DFT results

With hybrid DFT (HSE06), we obtain for RhNi2Al3 (P4/mmm, no. 123) an electronic density of states near the Fermi level (within about 0.2 eV) of 0.278 states/eV per atom.

With SevenNet-0 (machine-learned potential), we obtain for BaPt2In (11-20) (R-3m, no. 166) (6.9 Å thin film) a surface energy γ of 0.68 J m⁻².

With DFT-LDA, we obtain for the (010) surface of Mg3SSe2 (Cc) (6.2 Å film) an ionization energy of 6.10 eV.

With DFT (r2SCAN), we obtain for a neutral Fr vacancy (8-fold site) in Fr2AsP2 (Fmmm) (30-atom cell) a net spin magnetisation per cell of 1 μB and a highest spin moment of any atom of 0.056 μB.

With DFT (r2SCAN), we obtain for Li substituting for Cu (LiCu) in kaliochalcite (KH3Cu2S2O10) (1-in-4 replacement) a net spin magnetisation per cell of 4 μB and a highest spin moment of any atom of 0.976 μB.

With optB86b-vdW, we obtain for Mn substituting for Cr (MnCr) (site 2 of 3) in Cr3WMo2C6 (P3m1, no. 156) (Mn doping level: 16.7%) an electronic density of states near the Fermi level (within about 0.4 eV) of 0.351 states/eV per atom.

Calculations on a neutral vacant Zr site (VZr) (site 1 of 2) in Zr3Ni4Bi2Sb2 (Fmm2, no. 42) (cell size N_atoms = 33) with DFT (r2SCAN) yield a computed HOMO-LUMO energy gap ΔEHL of 0.000 eV.

With PBEsol+DMFT, we obtain for Pt substituting for Ni (PtNi) (site 1 of 5) in MoNi14Ga (P4/mmm, no. 123) (1-in-28 replacement) a long-time d-shell moment in the paramagnet (maximum over sites) of 0.420 μB and a largest unscreened (instantaneous) d-shell local moment of 1.792 μB.

With DFT (PBEsol), we obtain for C substituting for N (C_N) in V4N2PAs (P-6m2, no. 187) (1-in-8 replacement) a ΔE_sub of 0.93 eV.

Calculations on a neutral vacant Sr site (VSr) (6-fold site) in Sr4SnO6 (R-3c, no. 167) (cell size N_atoms = 44) with DFT (PBEsol) yield a net spin magnetisation per cell of 2 μB and a highest spin moment of any atom of 0.122 μB.

With DFT (r2SCAN), we obtain for Ir substituting for Ge (IrGe) in GeS2 (I-42d, no. 122) (Ir doping level: 10%) a net spin magnetisation per cell of 1 μB and a highest spin moment of any atom of 0.410 μB.

With DFT (r2SCAN), we obtain for a neutral Fe-on-P antisite in YFe2GeP (I4mm) (25-atom cell) (remark: doubtful) a spin polarization near the Fermi level of 1.19 %, a net spin magnetisation per cell of 6.765 μB and a highest spin moment of any atom of 2.485 μB.

With DFT (PBEsol), we obtain for Nb2VC2 (001) (C2/m, no. 12) (16.5 Å thin film) an electronic density of states near the Fermi level (within about 0.2 eV) of 0.600 states/eV per atom.

Calculations on ZnAl2SeTe3 (P1, no. 1) with PET-OMat-S (machine-learned potential) yield an average volume per atom of 30.0 Å³/atom.

Calculations on a neutral vacant Se site (VSe) (site 3 of 5) in SnPt2SSe5 (P3m1, no. 156) (vs. pure elements, 36 atoms/cell) with r²SCAN+D3(BJ) yield a defect formation energy of 1.63 eV.

Calculations on AuAlS2 (010) (P2/c, no. 13) (7.1 Å thin film) with HSE03 yield an ionization energy of 5.78 eV.